crystal & symmetry & theory & K0 [GPa] \\
\hline
rhombohedral CaPdBi2O6 & R3 & PBEsol & 103 \\
rhombohedral AlP3 & R-3m & PET-MAD-S 1.6 (machine-learned potential) & 81 \\
monoclinic ordered Mo0.5W0.5GeSi & C2/m & PET-MAD-S 1.6 (machine-learned potential) & 185 \\
monoclinic Sr2ThAg2S5 & C2/m & SG4 & 53 \\
monoclinic In6SbPTe4 & C2/m & SevenNet-l3i5 (machine-learned potential) & 43 \\
trigonal Cs6OTe2 & P-3m1 & PBEsol & 14 \\
trigonal MgLaAu2Zn2 & P-3m1 & vdW-DF2 & 56 \\
monoclinic yttrium orthotantalate (YTaO4) & C2/m & PET-OMat-S+D3(BJ) (machine-learned potential) & 152 \\
Mg2HgO3 & I4/mmm & PET-OMAD-S (machine-learned potential) & 140 \\
RbAgPbF6 & P312 & HSE06 & 19 \\
PbSn4Te5 & C2/m & PBEsol & 46 \\
Ba2LaAu & P4/mmm & PET-MAD-S 1.6 (machine-learned potential) & 21 \\
rhombohedral NaICl6 & R-3 & r²SCAN & 13 \\
Cs5CuSb2 & R-3m & PET-OMat-S (machine-learned potential) & 12 \\
orthorhombic SrCuGa2Sn & Imm2 & SevenNet-l3i5 (machine-learned potential) & 54 \\
cubic PdPtIn2 & Fm-3m & MACE-MPA-0 (machine-learned potential) & 120 \\